ScIn(PO4)2 [I-4m2] was studied in r2SCAN meta-GGA, where its electron density-of-states effective mass equals 0.56 m_0, its NC (300 K) equals 1e+19 per cm³, its energy separation to the next conduction band equals 0.48 eV, its effective mass of holes equals 2.7 m_0, its valence-band density-of-states effective mass equals 3.8 m_0 and its Nv at 300 K equals 1.9e+20 per cm³. ZnAlCrS4 [Imma] was studied in r2SCAN meta-GGA, where its effective hole mass parallel to b equals 0.63 m_0, its c-axis hole effective mass equals 1.3 m_0 and its hole mass along the a-axis equals 2.2 m_0.